DFT results

compound	symmetry	case	functional	remark	result
amorphous In-Ga-Zn oxide (In:Ga:Zn = 1:4:1)	-	O atom (neighbours Ga at 1.84 Å (which has 4 O), Ga at 1.96 Å (5 O), In at 2.11 Å (5 O)), defect-free, quenched sample 3	HSE06 ΔSCF on r2SCAN geometries	not checked against measurements; a learned potential made the glass	core-level O 1s binding-energy shift (relative to its element's mean in the defect-free film) -0.37 eV
α-cristobalite SiO2(101) with 4.9 single silanols per nm²	-	O atom (in C4H13N2OSi; bonded to H and Si; accepting an H bond from O, donating an H bond to O) of the adsorbed product of the step O-SiH(NMe2)2* + H2O2 → O-Si(NMe2)2(OH)* + H2O (earlier: SiH(NMe2)3 binds at O-H and loses NMe2 as HNMe2), coverage 0.61 per nm²	PBEsol ΔSCF on r2SCAN+rVV10 geometries	not checked against measurements; the product may have lower forms	core-level O 1s binding-energy shift (relative to O bonded to H and O in gaseous H2O2) -2.47 eV
amorphous SiO2 between Ru(0001) electrodes with 1.1 more O per nm²	-	O atom (bonded to 1 Si at 1.62 Å and 1 Ru at 1.98 Å with an angle of 117°; 3.2 Å from the defect's centre; 1.9 Å into the amorphous SiO2 from the electrode's outer plane) at Si on Ru's site (in the electrode's outer plane) in a stack	LAK ΔSCF on r2SCAN geometries	atoms' shifts narrowly missed their lab check; one small model of the interface; the shift's zero is unsure by a few tenths of an eV	core-level O 1s binding-energy shift (relative to the mean line 3 to 5.5 Å from the metal in the amorphous SiO2 without the defect) -2.95 eV
monoclinic HfO2	P21/c	La on Hf's site next to Ta on Hf's site, charge 0, atom: O with 1 Ta at 1.96 Å and 2 Hf at 2.13 to 2.18 Å, 2.0 Å from the defect	r2SCAN ΔSCF	such values missed their lab check	core-level O 1s binding-energy shift (relative to the same site in the perfect crystal) 0.40 eV; core-level O 1s binding-energy shift (relative to the mean over O's sites in the perfect crystal) 0.16 eV; initial-state part of the O 1s shift (relative to the same site in the perfect crystal) 0.55 eV; final-state (screening) part of the O 1s shift (relative to the same site in the perfect crystal) -0.15 eV
Mo(110) (clean surface)	-	O atom (bonded to S, and to 2 Mo of the surface; one of 2 alike) of intact adsorbed SO2, surface coverage 0.89 nm⁻²	r2SCAN ΔSCF on r2SCAN+rVV10 geometries	not checked against measurements; at best metastable, as a reacted form is lower	core-level O 1s binding-energy shift (relative to O bonded to S in gaseous SO2, after adding the adsorbate-free surface's work function) -4.24 eV; initial-state part of the O 1s shift (relative to O bonded to S in gaseous SO2, after adding the adsorbate-free surface's work function) 0.00 eV; final-state (screening) part of the O 1s shift (relative to O bonded to S in gaseous SO2, after adding the adsorbate-free surface's work function) -4.24 eV
amorphous HfO2/amorphous InGaZnO4 heterostructure	-	O atom (bonded to 3 Hf at 2.00 to 2.21 Å; 1.8 Å from the defect's centre; 1.8 Å into the amorphous HfO2 from the interface) at an O vacancy (charge +2; 1.8 Å into the amorphous HfO2 from the interface) in a stack	HSE06 ΔSCF	atoms' shifts narrowly missed their lab check; one small model of the interface	core-level O 1s binding-energy shift (relative to the mean line inside the amorphous HfO2 without the defect) 1.07 eV
amorphous InZnO_x (In/Zn = 1/3)	-	O atom (neighbours Zn at 1.92 Å (which has 4 O), Zn at 1.96 Å (3 O), In at 2.12 Å (5 O), Zn at 2.27 Å (3 O); 2.71 Å from the defect) at interstitial H (charge -1; as H on metal; nearest metals Zn at 1.6 Å, Zn at 1.7 Å, In at 3.0 Å, Zn at 3.0 Å and In at 3.1 Å)	HSE06 ΔSCF on r2SCAN geometries	not checked against measurements; a learned potential made the glass; the structure isn't a minimum in HSE06; usually not the lowest form at this charge; without the cell's charged background, about 0.2 eV higher per unit of positive charge	core-level O 1s binding-energy shift (relative to its element's mean in the defect-free film) -0.38 eV
amorphous SiO2/amorphous InGaZnO4 heterostructure	-	O atom (bonded to 1 H at 0.97 Å, 1 Ga at 1.86 Å and 1 In at 2.35 Å; bonded to the added H; 6.3 Å into the amorphous InGaZnO4 from the interface) at C on O's site with added H (charge +5; 5.2 Å into the amorphous InGaZnO4 from the interface) in a stack	r2SCAN ΔSCF on HSE06 geometries	atoms' shifts narrowly missed their lab check; one small model of the interface; includes a wider rearrangement of the stack; an unsure alignment; atoms move off their sites	core-level O 1s binding-energy shift (relative to the mean line inside the amorphous InGaZnO4 without the defect) 1.58 eV
SiO2 on (001) silicon under 1.5% in-plane biaxial compression	-	O atom (bonded to 2 Si at 1.62 to 1.66 Å with an angle of 130°; 3.3 Å from the defect's centre; 0.8 Å into the amorphous SiO2 from the interface) at a Si dangling bond (backed by three Si) (charge 0; spin moment 1 μB; 0.9 Å into the Si from the interface) in a stack	HSE06 ΔSCF	atoms' shifts narrowly missed their lab check; one small model of the interface; the mean of any spin-split line	core-level O 1s binding-energy shift (relative to the mean line inside the amorphous SiO2 without the defect) -1.14 eV
amorphous HfO2 on amorphous SiO2	-	added O atom (bonded to 1 Si at 1.62 Å and 1 Hf at 1.97 Å with an angle of 149°; 0.7 Å into the amorphous SiO2 from the interface) at interstitial O (charge 0; 0.7 Å into the amorphous SiO2 from the interface) in a stack	HSE06 ΔSCF	atoms' shifts narrowly missed their lab check; one small model of the interface; includes a wider rearrangement of the stack; atoms move off their sites; includes this model's interface dipole	core-level O 1s binding-energy shift (relative to the mean line inside the amorphous HfO2 without the defect) 0.56 eV
amorphous indium gallium zinc oxide with an atomic ratio of In:Ga:Zn = 3:1:2	-	O atom (neighbours Zn at 1.95 Å (which has 4 O), In at 2.01 Å (6 O), In at 2.06 Å (6 O); 2.41 Å from the defect) at an O vacancy with one H 3.6 Å away (charge -1; as H on metal; the missing O was bonded to 3 In and 1 Ga; the metals nearest to the vacant site are Zn at 1.5 Å, Ga at 1.6 Å, In at 2.5 Å, Zn at 2.8 Å and Zn at 3.5 Å)	r2SCAN ΔSCF	not checked against measurements; a learned potential made the glass; it may ionize in a larger cell; metals trap two of the electrons, and in HSE06 such forms are almost never as stable as charge +1; without the cell's charged background, about 0.2 eV higher per unit of positive charge	core-level O 1s binding-energy shift (relative to its element's mean in the defect-free film) -0.96 eV
amorphous indium gallium zinc oxide with an atomic ratio of In:Ga:Zn = 1:3:2	-	O atom (of a hydroxyl; neighbours Ga at 1.88 Å (which has 5 O), Zn at 1.96 Å (4 O); H at 1.002 Å; 1.0 Å from the defect) at interstitial H (charge +1; as a hydroxyl; nearest metals Zn at 2.3 Å, Ga at 2.3 Å, Zn at 2.8 Å, Ga at 2.9 Å and Ga at 3.0 Å)	LAK ΔSCF on r2SCAN geometries	a learned potential made the glass; includes a lasting rearrangement of the glass; without the cell's charged background, about 0.2 eV higher per unit of positive charge	core-level O 1s binding-energy shift (relative to its element's mean in the defect-free film) 1.22 eV
Si(100)-(2×1), with one OH and one H on each dimer, and every OH on the same side of the row	-	O atom (in a molecule with no bond to the surface; bonded to C and Si; accepting 2 H bonds from O) of intact adsorbed SiMe3(OEt), coverage 0.85 per nm²	HSE06 ΔSCF on r2SCAN+rVV10 geometries	not checked against measurements; the surface is metastable, as it has a lower form	core-level O 1s binding-energy shift (relative to O bonded to C and Si in gaseous SiMe3(OEt)) 0.15 eV
HfO2/SiO2 on Si0.75Ge0.25(001) pseudomorphically strained to Si	-	O atom (bonded to 2 Si at 1.58 to 1.74 Å with an angle of 141°; 2.7 Å from the defect's centre; 2.5 Å into the amorphous SiO2 from the Si0.75Ge0.25/SiO2 interface at the channel's upper face) at a Si dangling bond (backed by one Ge, one O and one Si) with added O (charge -1; 0.3 Å into the amorphous SiO2 from the Si0.75Ge0.25/SiO2 interface at the channel's upper face) in a stack	r2SCAN ΔSCF on HSE06 geometries	atoms' shifts narrowly missed their lab check; one small model of the interface; the alloy is an ordered stand-in	core-level O 1s binding-energy shift (relative to the same atom without the defect) -1.70 eV
ZrO2(-111) (monoclinic, clean surface)	-	O atom (bonded to C and Si, and to Zr of the surface) of intact adsorbed SiMe3(OMe), surface coverage 0.75 nm⁻²	r2SCAN ΔSCF on r2SCAN+rVV10 geometries	not checked against measurements; at best metastable, as a reacted form is lower	core-level O 1s binding-energy shift (relative to O bonded to C and Si in gaseous SiMe3(OMe)) 0.52 eV; initial-state part of the O 1s shift (relative to O bonded to C and Si in gaseous SiMe3(OMe)) 1.95 eV; final-state (screening) part of the O 1s shift (relative to O bonded to C and Si in gaseous SiMe3(OMe)) -1.43 eV
amorphous InZnO_x (In/Zn = 1/2)	-	O atom (neighbours Zn at 1.98 Å (which has 4 O), Zn at 2.05 Å (4 O), Zn at 2.09 Å (5 O), In at 2.33 Å (5 O)), pristine, quenched model 5	LAK ΔSCF on r2SCAN geometries	not checked against measurements; a learned potential made the glass	core-level O 1s binding-energy shift (relative to its element's mean in the defect-free film) -0.37 eV
amorphous In-Ga-Zn oxide (In:Ga:Zn = 10:1:1)	-	hydroxyl's O at interstitial H (charge -1; with two electrons trapped on metals)	LAK ΔSCF on r2SCAN geometries	a learned potential made the glass; without the cell's charged background, about 0.2 eV higher per unit of positive charge; most sites may ionize in a larger cell; some sites aren't minima in HSE06; most sites include a lasting rearrangement of the glass; most sites are probably less stable than at charge +1	core-level O 1s binding-energy shift (relative to its element's mean in the defect-free film, mean over 30 sites) 1.41 eV; core-level O 1s binding-energy shift (relative to its element's mean in the defect-free film, lowest of 30 sites) 0.53 eV; core-level O 1s binding-energy shift (relative to its element's mean in the defect-free film, highest of 30 sites) 2.33 eV; core-level O 1s binding-energy shift (relative to its element's mean in the defect-free film, mean over the 7 sites where it's bonded to 2 In) 1.14 eV; core-level O 1s binding-energy shift (relative to its element's mean in the defect-free film, mean over the 3 sites where it's bonded to 2 In and 1 Ga) 1.09 eV; core-level O 1s binding-energy shift (relative to its element's mean in the defect-free film, mean over the 8 sites where it's bonded to 2 In and 1 Zn) 1.49 eV
amorphous Ga-Zn oxide (Ga:Zn = 1:2)	-	O atom (neighbours Ga at 1.84 Å (which has 4 O), Zn at 1.88 Å (4 O), Zn at 1.90 Å (4 O)), defect-free, quenched sample 5	LAK ΔSCF on r2SCAN geometries	not checked against measurements; a learned potential made the glass	core-level O 1s binding-energy shift (relative to its element's mean in the defect-free film) 0.03 eV
amorphous Al2O3 on amorphous SiO2	-	O atom (bonded to 1 Si at 1.60 Å and 1 Al at 1.76 Å with an angle of 131°; 5.1 Å from the defect's centre; 0.5 Å into the amorphous Al2O3 from the interface) at an O vacancy (charge 0; 2.6 Å into the amorphous Al2O3 from the interface) in a stack	r2SCAN ΔSCF on HSE06 geometries	atoms' shifts narrowly missed their lab check; one small model of the interface	core-level O 1s binding-energy shift (relative to the same atom without the defect) -0.07 eV
amorphous indium gallium zinc oxide with an atomic ratio of In:Ga:Zn = 2:3:1	-	O atom (of a hydroxyl; neighbours In at 2.14 Å (which has 5 O), In at 2.37 Å (6 O), In at 2.43 Å (5 O); H at 0.986 Å; 0.99 Å from the defect) at interstitial H (charge +1; as a hydroxyl; nearest metals In at 2.5 Å, In at 2.6 Å, In at 2.8 Å, In at 2.9 Å and Ga at 3.1 Å)	LAK ΔSCF on r2SCAN geometries	a learned potential made the glass; without the cell's charged background, about 0.2 eV higher per unit of positive charge	core-level O 1s binding-energy shift (relative to its element's mean in the defect-free film) 1.62 eV
amorphous indium gallium zinc oxide with an atomic ratio of In:Ga:Zn = 3:2:1	-	O atom (of a hydroxyl; neighbours In at 2.20 Å (which has 6 O), In at 2.21 Å (5 O); H at 1.002 Å; 1.0 Å from the defect) at interstitial H (charge +1; as a hydroxyl; nearest metals In at 2.4 Å, In at 2.6 Å, Ga at 3.0 Å, In at 3.1 Å and In at 3.3 Å)	LAK ΔSCF on r2SCAN geometries	a learned potential made the glass; without the cell's charged background, about 0.2 eV higher per unit of positive charge	core-level O 1s binding-energy shift (relative to its element's mean in the defect-free film) 1.04 eV
SiO2 film on (11-20)-oriented 4H-SiC	-	O atom (bonded to 3 Si at 1.73 to 1.96 Å; 0.4 Å from the defect's centre; 1.1 Å into the 4H-SiC from the interface) at a C vacancy (charge 0; 0.8 Å into the 4H-SiC from the interface) in a stack	PBEsol ΔSCF on HSE06 geometries	atoms' shifts narrowly missed their lab check; one small model of the interface; atoms move off their sites	core-level O 1s binding-energy shift (relative to the same atom without the defect) 0.92 eV; initial-state part of the O 1s shift (relative to the same atom without the defect) 1.06 eV; final-state (screening) part of the O 1s shift (relative to the same atom without the defect) -0.14 eV
amorphous HfO2/amorphous InGaZn4O7 heterostructure	-	O atom (bonded to 2 Zn at 2.06 to 2.20 Å, 1 In at 2.14 Å and 1 Hf at 2.16 Å; 3.1 Å from the defect's centre; 1.0 Å into the amorphous InGaZn4O7 from the interface) at an O vacancy (charge +2; 0.6 Å into the amorphous InGaZn4O7 from the interface) in a stack	r2SCAN ΔSCF on HSE06 geometries	atoms' shifts narrowly missed their lab check; one small model of the interface; includes a wider rearrangement of the stack	core-level O 1s binding-energy shift (relative to the mean line inside the amorphous InGaZn4O7 without the defect) -0.45 eV
amorphous Ga-Zn oxide (Ga:Zn = 5:1)	-	O atom (of a hydroxyl; neighbours Ga at 1.99 Å (which has 5 O), Zn at 2.09 Å (5 O); H at 0.974 Å; 0.97 Å from the defect) at interstitial H (charge -1; as a hydroxyl; nearest metals Ga at 2.5 Å, Ga at 2.5 Å, Ga at 2.5 Å, Zn at 2.6 Å and Ga at 3.2 Å)	HSE06 ΔSCF on r2SCAN geometries	a learned potential made the glass; metals trap two of the electrons; without the cell's charged background, about 0.2 eV higher per unit of positive charge	core-level O 1s binding-energy shift (relative to its element's mean in the defect-free film) 0.59 eV
HfO2/SiO2/Si(110)	-	O atom (bonded to 3 Hf at 2.00 to 2.20 Å; 2.7 Å from the defect's centre; 4.8 Å into the amorphous HfO2 from the SiO2/HfO2 interface nearest the channel's lower face) at interstitial H (charge -1; 3.7 Å into the amorphous HfO2 from the SiO2/HfO2 interface nearest the channel's lower face) in a stack	HSE06 ΔSCF	atoms' shifts narrowly missed their lab check; one small model of the interface; includes a wider rearrangement of the stack	core-level O 1s binding-energy shift (relative to the same atom without the defect) -0.16 eV
amorphous Al2O3/amorphous InGaZn4O7 heterostructure	-	O atom (bonded to 1 H at 0.96 Å and 3 In at 2.20 to 2.40 Å; bonded to the added H; 2.5 Å into the amorphous InGaZn4O7 from the interface) at interstitial H (charge +1; 2.1 Å into the amorphous InGaZn4O7 from the interface) in a stack	HSE06 ΔSCF	atoms' shifts narrowly missed their lab check; one small model of the interface	core-level O 1s binding-energy shift (relative to the mean line inside the amorphous InGaZn4O7 without the defect) 2.29 eV
bare Pt(111)	-	O atom (bonded to 3 Pt of the surface) of adsorbed atomic O, coverage 0.94 per nm²	r2SCAN ΔSCF on r2SCAN+rVV10 geometries	not checked against measurements	core-level O 1s binding-energy shift (relative to O bonded to 2 H in gaseous H2O, after adding the adsorbate-free surface's work function) -4.21 eV; initial-state part of the O 1s shift (relative to O bonded to 2 H in gaseous H2O, after adding the adsorbate-free surface's work function) 2.65 eV; final-state (screening) part of the O 1s shift (relative to O bonded to 2 H in gaseous H2O, after adding the adsorbate-free surface's work function) -6.86 eV
amorphous In-Ga-Zn oxide (In:Ga:Zn = 2:1:2)	-	O atom (of a hydroxyl; neighbours Zn at 1.95 Å (which has 4 O), Zn at 1.99 Å (4 O), Zn at 2.10 Å (4 O); H at 1.023 and 2.28 Å; 1.02 Å from the defect) at two interstitial H from a split H2 (charge 0; as one H on metal and a hydroxyl; the metals nearest to either H are In at 1.9 Å, Zn at 2.4 Å, Zn at 2.4 Å, Zn at 2.5 Å and Zn at 2.5 Å)	LAK ΔSCF on r2SCAN geometries	a learned potential made the glass	core-level O 1s binding-energy shift (relative to its element's mean in the defect-free film) 1.44 eV
amorphous In-Ga-Zn oxide (In:Ga:Zn = 1:3:6)	-	O atom (neighbours Ga at 1.84 Å (which has 4 O), Zn at 1.94 Å (4 O), Zn at 1.98 Å (3 O), Zn at 2.30 Å (4 O); 2.55 Å from the defect) at interstitial H (charge -1; as H on metal; nearest metals Zn at 1.7 Å, Zn at 1.7 Å, Ga at 2.9 Å, Zn at 3.1 Å and Ga at 3.4 Å)	r2SCAN ΔSCF	not checked against measurements; a learned potential made the glass; usually not the lowest form at this charge; without the cell's charged background, about 0.2 eV higher per unit of positive charge	core-level O 1s binding-energy shift (relative to its element's mean in the defect-free film) -0.02 eV
amorphous Ga2O3	-	O atom (neighbours Ga at 1.77 Å (which has 4 O), Ga at 1.78 Å (4 O); 1.89 Å from the defect) at an O vacancy (charge +2; the missing O was bonded to 3 Ga; nearest metals Ga at 2.4 Å, Ga at 2.7 Å, Ga at 2.8 Å, Ga at 3.0 Å and Ga at 3.0 Å)	r2SCAN ΔSCF	not checked against measurements; a learned potential made the glass; without the cell's charged background, about 0.2 eV higher per unit of positive charge	core-level O 1s binding-energy shift (relative to its element's mean in the defect-free film) -1.15 eV
amorphous ZrO2/amorphous Al2O3 heterostructure	-	O atom (bonded to 2 Zr at 1.92 to 1.93 Å with an angle of 151°; 2.9 Å from the defect's centre; 2.9 Å into the amorphous ZrO2 from the interface) at an O vacancy (charge 0; 5.7 Å into the amorphous ZrO2 from the interface) in a stack	PBEsol ΔSCF on HSE06 geometries	atoms' shifts narrowly missed their lab check; one small model of the interface; includes a wider rearrangement of the stack	core-level O 1s binding-energy shift (relative to the same atom without the defect) 0.10 eV; initial-state part of the O 1s shift (relative to the same atom without the defect) 0.10 eV; final-state (screening) part of the O 1s shift (relative to the same atom without the defect) 0.00 eV
Al2O3 on In0.5Ga0.5As(001) with cation termination	-	O atom (bonded to 3 Al at 1.75 to 1.87 Å; 2.9 Å from the defect's centre; 2.8 Å into the amorphous Al2O3 from the interface) at an O vacancy (charge +2; 0.8 Å into the amorphous Al2O3 from the interface) in a stack	HSE06 ΔSCF	atoms' shifts narrowly missed their lab check; one small model of the interface; the alloy is an ordered stand-in; atoms move off their sites	core-level O 1s binding-energy shift (relative to the same atom without the defect) 1.02 eV